DFT results

Compound	Space group	System	Method	Remark	Result
silanol-terminated SiO2 (α-cristobalite, (101) face) with 4.9 single ≡Si–OH sites per nm²	-	C atom (in a molecule with no bond to the surface; bonded to O and Co; one of 6 alike) of intact adsorbed dicobalt hexacarbonyl tert-butylacetylene, coverage 0.61 × 10¹⁴ cm⁻²	r2SCAN+rVV10	-	bond length d(C-O) 1.14 angstrom; bond length d(C-Co) 1.79 angstrom; height above the topmost non-hydrogen atom of the adsorbate-free surface 1.9 angstrom
bare a-Al2O3 surface	-	C atom (in C5H7O2; bonded to O and 2 C; one of 2 alike) of reacted acetylacetone (enol) (split into C5H7O2 (on Al) and H (on O)), coverage 0.90 × 10¹⁴ cm⁻²	r2SCAN+rVV10	one small patch, and a learned potential made the glass; other products may be lower	bond length d(C-O) 1.28 angstrom; minimum bond distance r_min(C–C) 1.39 angstrom; d_max(C–C) 1.49 angstrom; height above the topmost non-hydrogen atom of the adsorbate-free surface 2.0 angstrom
bare, unpassivated NiSi(010) (space group No. 62, Pnma setting, b shortest)	-	C atom (bonded to O and Cr; one of 5 alike) of intact adsorbed Cr(CO)6, coverage 0.89 × 10¹⁴ cm⁻²	r2SCAN+rVV10	the thin slab distorts; the surface is metastable, as it has a lower form; at best metastable, as a reacted form is lower	bond length d(C-O) 1.14 angstrom; bond length d(C-Cr) 1.87 angstrom; height above the topmost non-hydrogen atom of the adsorbate-free surface 4.8 angstrom
bare CoSi2(111) slab whose topmost trilayer is Si–Co–Si	-	C atom (bonded to O and Co; one of 7 alike) of intact adsorbed Co2(CO)8, coverage 0.91 × 10¹⁴ cm⁻²	r2SCAN+rVV10	at best metastable, as a reacted form is lower	bond length d(C-O) 1.14 angstrom; bond length d(C-Co) 1.80 angstrom; height above the topmost non-hydrogen atom of the adsorbate-free surface 2.8 angstrom
bare Pt(111)	-	C atom (in C3NiO3; bonded to O and Ni) of the adsorbed product of the step Ni(CO)4 → Ni(CO)3* + CO*, coverage 0.94 per nm²	r2SCAN+rVV10	the program warned about the relaxation's electronic state; the product may have lower forms	bond length d(C-O) 1.13 angstrom; bond length d(C-Ni) 1.76 angstrom; height above the topmost non-hydrogen atom of the adsorbate-free surface 3.8 angstrom
bare W(110)	-	C atom (bonded to O and Co, and to 3 W of the surface; one of 2 alike) of intact adsorbed CoCp(CO)2, coverage 0.88 per nm²	r2SCAN+rVV10	at best metastable, as a reacted form is lower	bond length d(C-O) 1.38 angstrom; bond length d(C-Co) 1.92 angstrom; minimum C–W bond distance to the substrate 2.10 angstrom; C-W bond length to surface (max) 2.25 angstrom; height above the topmost non-hydrogen atom of the adsorbate-free surface 1.3 angstrom
bare Cu(110) surface	-	C atom (in CO; bonded to O, and to Cu of the surface) of the adsorbed product of the step CoCp(CO)2 → Co(C5H5)(CO)* + CO*, coverage 0.93 × 10¹⁴ cm⁻²	r2SCAN+rVV10	the product may have lower forms	bond length d(C-O) 1.14 angstrom; carbon–copper bond distance to the surface 1.82 angstrom; height above the topmost non-hydrogen atom of the adsorbate-free surface 1.9 angstrom
4H-SiC	P63mc	interstitial C next to interstitial O, 4H polytype, charge -2, C1 symmetry	DFT (r2SCAN)	-	length of the defect's C-O bond 1.431 angstrom; total spin magnetic moment 0 μ_B